Formula, Space group, Functional, E_f [eV/atom]
Ca2LaTaO6, Pc, r2SCAN, -3.46
Lu6PtBi2, P-62m, r2SCAN, -0.76
As2 K2 Pt1, Cmcm, HSE06, -0.60
SrNi5As3, Cmcm, r2SCAN, -0.55